DFT results

| compound | symmetry | functional | mean atomic volume [A^3/atom] |
|---|---|---|---|
| orthorhombic LuCu3S3 | Cmc21, No. 36 | r2SCAN | 17 |
| tetragonal CsLi2Cl3 | P-4m2, No. 115 | r2SCAN+rVV10 | 25 |